Computed values

crystal  space group  case  functional  result
tetragonal AgInTe₄Zn₂  I4̄2m, tetragonal  -  r²SCAN+rVV10  volume 30.7 Å³/atom
cubic actinium oxyfluoride  F4̄3m, cubic  temperature: 300  DFT (r2SCAN)  lattice thermal conductivity in its best direction at 300 K by the Boltzmann equation in r2SCAN 12.19 W/(m K); mean lattice thermal conductivity with one isotope of each element at 300 K by the Boltzmann equation in r2SCAN 12.19 W/(m K); share of the heat-carrying phonons' scattering that is by four-phonon collisions at 300 K by the Boltzmann equation in r2SCAN 6.1 %; free path beyond which half of the heat is carried at 300 K by the Boltzmann equation in r2SCAN 50.2 nm; lattice thermal conductivity along a at 300 K by the Boltzmann equation in r2SCAN 12.19 W/(m K); lattice thermal conductivity along b at 300 K by the Boltzmann equation in r2SCAN 12.19 W/(m K)
tetragonal CoZn (201) surface  P4/mmm, tetragonal  -  DFT (r2SCAN)  surface energy 1.81 J/m2
rhombohedral B₄CScZr₂  R3̄m, rhombohedral  -  DFT (r2SCAN)  phonon-limited resistivity at 300 K 11.4 μΩ cm